Calculated properties

Formula  Space group  System  Functional  Remark  Energy of cleavage [J/m^2]
Bi3SbTe6  Cm, no. 8  sheet, layer count 1  MACE-MPA-0+D3(BJ) (machine-learned potential)  -  0.49
GaTe  R3m, no. 160  sheet, N = 2 layers  PBE+D3(BJ)  -  0.32
2H-PbI2  -  sheet, N = 2 layers  PBE+D3(BJ)  -  0.21
CoNiO4  P2/m, no. 10  sheet, layer count 1  PBE+D3(BJ)  -  0.33
Al2SbAs  P4mm, no. 99  sheet, layer count 1  PBE+D3(BJ)  -  0.43
beta-GaSe  P63/mmc  sheet, 3 layers  r²SCAN+D3(BJ)  -  0.26
α-SnO  P4/nmm  sheet, 1 layer  PBE+D3  -  0.40
SnPtS2Se2  Pm  sheet, 2 layers  DFT-LDA  -  0.26
SnSSe  Cm  sheet, 1 layer  vdW-DF-C09  -  0.41
In2TeSe  R3m  sheet, 1 layer  PBE+D3(BJ)  -  0.31
ZrTiSe4  P2/m  sheet, 3 layers  DFT (r2SCAN)  doubtful: it includes the strain energy of another functional's geometry  0.00
W2SSe3  P2_1/m, no. 11  sheet, N = 2 layers  MACE-MPA-0+D3(BJ) (machine-learned potential)  -  0.53
VOCl  Pmmn, no. 59  sheet, N = 2 layers  PBE+D3(BJ)  -  0.27
MnBi2Te4  R-3m, no. 166  sheet, N = 2 layers  PET-OMat-S+D3(BJ) (machine-learned potential)  -  0.41
2H-WSSe  -  sheet, N = 3 layers  PBE+D3(BJ)  -  0.66
WMoTe4  C2/m, no. 12  sheet, N = 2 layers  PBE+D3(BJ)  -  0.63